HSE gives a Hf dopant on a Ga site in gallium(III) nitride (charge +1) (remark: from a small supercell, whose images affect the defect strongly) a hafnium–nitrogen distance for the 3 closest nitrogen neighbors of 2.02 angstrom, a k_stretch(Hf–N) for the 3 nearest N atoms of 15.8 eV/Å², a 4th shortest Hf–N interatomic distance of 2.04 angstrom and a k_stretch(Hf–N) for the 4th nearest N of 14.2 eV/Å².